{"formula": "orthorhombic Ba3MgSn2", "sg": "Ibam", "xc": "r2SCAN", "mean atoms-in-molecules (AIM) charge on Ba [e]": 1.13, "mean atoms-in-molecules (AIM) charge on Mg [e]": 1.33, "mean atoms-in-molecules (AIM) charge on Sn [e]": -2.36}
{"formula": "tetragonal Cu2AuPSe4", "sg": "I-42m", "xc": "r2SCAN", "mean atoms-in-molecules (AIM) charge on Cu [e]": 0.44, "mean atoms-in-molecules (AIM) charge on Au [e]": 0.06, "mean atoms-in-molecules (AIM) charge on P [e]": 0.44, "mean atoms-in-molecules (AIM) charge on Se [e]": -0.34}
{"formula": "orthorhombic TiSbS3", "sg": "Pnma", "xc": "r2SCAN+rVV10", "mean atoms-in-molecules (AIM) charge on Ti [e]": 1.70, "mean atoms-in-molecules (AIM) charge on Sb [e]": 1.27, "mean atoms-in-molecules (AIM) charge on S [e]": -0.99}
{"formula": "triclinic C10H14B2CdCl4N2O4", "sg": "P-1", "xc": "r2SCAN+rVV10", "mean atoms-in-molecules (AIM) charge on Cl [e]": -0.70}